First-principles data

| crystal | space group | case | theory | remark | result |
|---|---|---|---|---|---|
| ScAlBr2Cl4 | P-1 | - | PW91 | doubtful: it includes the strain energy of another functional's geometry | mixing energy relative to ScAlCl6 and ScAlBr6 in the R-3 structure 8.668 meV/atom |
| L11 CuNi | - | neutral Ni_Cu, simulation box of 32 atoms | r²SCAN | doubtful: the cells may be in different spin or electronic states, so their differences needn't come from the stated change | spin polarisation near the Fermi level -51.06 %; total spin magnetic moment of the cell 7.022 μB; maximum local spin moment 0.656 μB |